First-principles data

elementary step AlH(CH₃)₂* + TiCl₄* → AlH(CH₃)₂Cl* + TiCl₃* on the Al-terminated (110) surface of γ-TiAl by harmonic transition-state theory on r2SCAN+rVV10//rev-vdW-DF2 (remark: the same calculation in rev-vdW-DF2 missed its lab check on barriers; a bond is so stretched that an adsorbate may be little more than its pieces; the energy of spin polarization is rev-vdW-DF2's; the slab's lower magnetic state isn't used) -> log10 of the reverse rate constant in s⁻¹ at 300 °C, per site at unit coverages 6.5
surface reaction SiH₂F₂* → SiHF₂* + H* on the Si-terminated PtSi(011) surface (axes b < a < c) by harmonic transition-state theory on RPBE//rev-vdW-DF2 -> log10 of the reverse rate constant in s⁻¹ at 300 °C, per site at unit coverages -0.3, log10 of the reaction probability per gas-surface collision at 300 °C -7.1
elementary step SiHI* → SiH* + I* at the Co/Si-terminated (100) surface of CoSi by harmonic transition-state theory on r2SCAN+rVV10//rev-vdW-DF2 (remark: the same calculation in rev-vdW-DF2 missed its lab check on barriers; the slab's lower magnetic state isn't used) -> log10 of the reverse rate constant in s⁻¹ at 300 °C, per site at unit coverages 11.8
elementary step SiCl₃N(C(CH₃)(NCH(CH₃)₂))(CH(CH₃)₂)* → SiCl₂N(C(CH₃)(NCH(CH₃)₂))(CH(CH₃)₂)* + Cl* over NiSi₂(111) with Si termination by harmonic transition-state theory on RPBE//rev-vdW-DF2 (remark: the saddle is mainly another motion than the bond's breaking) -> log10 of the reverse rate constant in s⁻¹ at 300 °C, per site at unit coverages -5.5, log10 of the reaction probability per gas-surface collision at 300 °C -28.5
bond scission of adsorbed SiIOH that gives OH* and SiI* on Si-terminated MoSi₂(112) with the tetragonal crystal structure by harmonic transition-state theory on optB88-vdW//rev-vdW-DF2 (remark: the same calculation in rev-vdW-DF2 missed its lab check on barriers; the surface itself rearranges; no saddle, as the path falls straight to the products; further bonds break past the saddle) -> log10 of the reverse rate constant in s⁻¹ at 300 °C, per site at unit coverages 9.4
reaction IrCp(CO)2* → Ir(cyclo[CCHCHCHCH])(CO)2* + H* on Ir(211) by harmonic transition-state theory on optB88-vdW//rev-vdW-DF2 (remark: the same calculation in rev-vdW-DF2 missed its lab check on barriers; it probably has a faster way to split) -> log10 of the reverse rate constant in s⁻¹ at 300 °C, per site at unit coverages 1.7, log10 of the reaction probability per gas-surface collision at 300 °C 0.0
scission of surface-bound WO(C2H4)Cl3 into surface-bound WOCl3 and C2H4 on W(110) by harmonic transition-state theory on optB88-vdW//rev-vdW-DF2 (remark: the same calculation in rev-vdW-DF2 missed its lab check on barriers; the barrier may be far too high, as the path may not begin at the reactant's lowest pose; only an estimate, as no saddle converged) -> log10 of the reverse rate constant in s⁻¹ at 300 °C, per site at unit coverages -2.5
dissociation of adsorbed Nb(CH₃O)₄ into adsorbed Nb(CH₃O)₃ and CH₃O on the Si-terminated NbSi₂(10-12) surface by harmonic transition-state theory on r2SCAN+rVV10//rev-vdW-DF2 (remark: the same calculation in rev-vdW-DF2 missed its lab check on barriers; no saddle was found on the path) -> log10 of the reverse rate constant in s⁻¹ at 300 °C, per site at unit coverages 7.8